First-principles data

a Ti5WGe2Si2(100) slab in Cmmm, No. 65 (5.3 Å film) was studied in rev-vdW-DF2, where its work function equals 4.01 eV. a Na2Fe2OSe2(100) slab in I4/mmm, No. 139 (10.0 Å film) was studied in DFT-PBEsol, where its work function equals 3.60 eV. Within DFT-PBEsol, the (10-10) face of Mg3Y3Pd2Au intermetallic in P-62m, No. 189 (19.3 Å film) is found to have a work function of 3.22 eV. The (001) face of Pd5Se2 (palladium selenide) in C2/c, No. 15 (10.9 Å film) was studied in hybrid DFT (HSE06), where its work function equals 5.15 eV. Within DFT-PBEsol, a slab cut parallel to the (100) plane of CrCo5 intermetallic (about 7 Å thick ({110} on the underlying cubic axes), with Rh for the outermost Co) (remark: doubtful) is found to have a work function of 4.73 eV. Within DFT-PBEsol, the (10-10) face of Y3RuIn3Ge2 (yttrium ruthenium indium germanide) in P-62m, No. 189 (6.3 Å film) is found to have a work function of 3.48 eV. The (100) face of Fe4Co3Pd intermetallic in I4/mmm, No. 139 (7.7 Å film) was studied in hybrid DFT (HSE06), where its work function equals 4.58 eV. Antimony replacing selenium (SbSe) (site 2 of 3) in a sheet of CuNb2Se6 (copper niobium selenide) (1 in 18) was studied in r²SCAN+rVV10 (remark: doubtful), where its work function equals 5.31 eV. Within r²SCAN+SOC, the (101) face of Ru2Ir3Zn intermetallic in P4/mmm, No. 123 (13.1 Å film) is found to have a work function of 4.63 eV. The (0001) face of VRh3 intermetallic in P63/mmc, No. 194 (10.7 Å film) was studied in r²SCAN+rVV10, where its work function equals 5.12 eV. Within DFT (r2SCAN), the (11-20) surface of YAuSi in P-6m2 (8.5 Å film) is found to have a work function of 3.95 eV. The (100) face of Au6In2Sn intermetallic in C2/m, No. 12 (8.7 Å film) was studied in HISS, where its work function equals 4.50 eV. A (100) film of MgLaY (about 8 Å thick, with Zn for the outermost Mg) was studied in hybrid DFT (HSE06) (remark: doubtful: this k-mesh is coarse for a metal), where its work function equals 3.06 eV. Within DFT (r2SCAN), the (100) surface of NbIr2Cu in I4/mmm (5.9 Å film) is found to have a work function of 4.70 eV. The (100) face of YPd2Au8 intermetallic in C2/m, No. 12 (21.6 Å film) was studied in r²SCAN+rVV10+SOC, where its work function equals 4.84 eV. Within DFT (r2SCAN), the (001) face of Mo2VO6 (molybdenum vanadium oxide) in P42/mnm, No. 136 (16.6 Å film) (remark: doubtful: the cell's symmetry or starting geometry may have kept it from a lower structure) is found to have a work function of 4.42 eV. A (100) film of SrInN (about 10 Å thick (on the ordered crystal's own axes), with Tl for the outermost In) was studied in MS0, where its work function equals 3.10 eV. The (11-20) face of Sc4Ru2PdGa intermetallic in R-3m, No. 166 (4.5 Å film) was studied in WC, where its work function equals 2.87 eV. The (110) face of Sc3Ru2Ni intermetallic in P4/mmm, No. 123 (4.5 Å film) was studied in hybrid DFT (HSE06), where its work function equals 3.87 eV. The (110) face of ScTi4Rh5 intermetallic in P4/mmm, No. 123 (8.4 Å film) was studied in DFT-PBEsol, where its work function equals 4.21 eV. A neutral sulfur antisite on the selenium site (SSe) (site 2 of 5) in a sheet of NbMo2SSe5 (27-atom cell) was studied in rev-vdW-DF2, where its work function equals 5.60 eV. The (110) face of Pt2Pd3Cu intermetallic in P4/mmm, No. 123 (5.8 Å film) was studied in DFT-PBEsol, where its work function equals 5.34 eV. Within r²SCAN+rVV10, a two-dimensional structure of MnNiSTe in R3m, No. 160 (3 layers) (remark: doubtful) is found to have a work function of 4.87 eV. Within HSEsol, the (110) face of Au4CuGa2 intermetallic in Pbam, No. 55 (10.9 Å film) is found to have a work function of 4.90 eV.